Calculated properties

[LDA] CdGeIn2O5 (P3m1, No. 156) (remark: doubtful: the gap is so narrow that the bands may be crossed or inverted): theoretical smallest direct gap = 0.864 eV
[r²SCAN] ordered SrS0.25Se0.75 (Cmmm, No. 65), lattice parameters set to Ba4SSe3 values: theoretical smallest direct gap = 2.944 eV
[AK13] Sb4Ta2O11 (P-1, No. 2), (001) in-plane biaxial strain of +3%, no out-of-plane cell relaxation: theoretical smallest direct gap = 3.498 eV
[HSE12s] YScCu2O2Se2 (P4mm, No. 99): theoretical smallest direct gap = 2.482 eV
[BLYP] PbAu2SiSe4 (I222, No. 23), lattice parameters set to BaAu2SiSe4 values: theoretical smallest direct gap = 0.705 eV
[LAK] Pb2Hg2S3Te (R3m, No. 160): theoretical smallest direct gap = 0.750 eV
[DD-r2SCANH] GaAl3P2Sb2 (Cm), +2% biaxial strain in the (001) plane: theoretical smallest direct gap = 1.063 eV
[r²SCAN] tin lead sulfide SnPb4S5 (R-3m, No. 166): theoretical smallest direct gap = 0.429 eV